First-principles data

Task: estimate the r²SCAN result for Ba3Ag4Au4 (space group Immm).
Answer: volume 27.0 Å³/atom

Task: estimate the r²SCAN result for monoclinic CdZn$_{2}$S$_{3}$ (space group Cc).
Answer: volume 21.3 Å³/atom

Task: estimate the r²SCAN result for LiMg3Pt4 (space group P4/mmm).
Answer: volume 14.9 Å³/atom

Q: What does r²SCAN give for tetragonal Nb$_{2}$WB$_{2}$ (space group P4/mbm)?
A: The volume is 12.3 Å³/atom.